Computed values

PBEsol + Boltzmann transport predicts that orthorhombic Ta$_{3}$B$_{4}$ in Immm (remark: the same calculation in r2SCAN missed its lab check) has an EMFP at 295 K, ∥ a (ρλ product / phonon-limited resistivity) of 12.1 nm, a b-axis electron mean free path at 295 K, ρλ/ρ$_{ph}$ of 11.3 nm, an electron mean free path λ along c at 295 K, from the ρλ product and the phonon-limited resistivity of 11.8 nm, a current-weighted electron mean free path along the a axis at 295 K of 12.8 nm, a current-weighted average electronic mean free path in the b direction at 295 K of 12.2 nm and a current-weighted electron mean free path along the c axis at 295 K of 12.6 nm.